Computed values

compound, symmetry, system, theory, remark, result
MgBeF4, Ia-3d, -, r²SCAN, -, net magnetization 0.0 Bohr magnetons per atom
TiTa2S6, P6_3/mcm, -, r²SCAN, -, shear modulus 24 GPa; Young modulus 60 GPa
Sc2Co3Al, P63/mmc, interstitial H, r²SCAN, -, total magnetic moment of the cell with one extra H atom relative to the pristine cell 0.03 μB; loss of net moment upon insertion of a single hydrogen atom -0.03 μB
La3GdW6O24, P1, -, r²SCAN, with a line 83% as strong at 627 cm⁻¹, frequency of the most intense infrared-active mode 653 cm^-1
wurtzite AlAs, P6_3mc, -, r²SCAN+rVV10, -, static permittivity εs in the screened Coulomb potential of a point charge 10.2
YAl3N4, Pmc2_1, Be-on-Al substitution (Be_{Al}), "derived from HSE06, and from the study of a defect (r²SCAN, against HSE06's band edges)", -, ΔE between dopant acceptor level EA and nearest band edge 1.40 eV
ScNb3O6, P6_322, (0001) slab, r²SCAN, "on (0001), C next to Sc, H to O", "r2SCAN activation energy for CH4 dissociation from the gas phase 0.45 eV; r2SCAN CH4* dissociation barrier 0.86 eV; CH4 dissociation TS energy (r2SCAN) 0.45 eV; energy of dissociatively adsorbed CH4 with adjacent fragments, using the r²SCAN functional -0.34 eV"
Sn2BiTe, R-3m, -, GGA-PBEsol, -, volume per atom 31 Å³ per atom